Calculated properties

According to r2SCAN+rVV10, the band of the antisymmetric Si-O stretch of O bonded to two Si (one mode per cell) at the reacting site after the step O-H* + SiMe3(NC4H8) → O-SiMe2(NC4H8)* + CH4 on hydroxylated α-cristobalite SiO$_{2}$(101) (single silanols, 4.9 OH/nm²) (1.6 nm² cell) (remark: such values missed their lab check in r2SCAN+rVV10; the product may have lower forms) has a harmonic frequency of 1123 cm⁻¹ and a ν̃_harm with H replaced by ²H of 1119 cm⁻¹.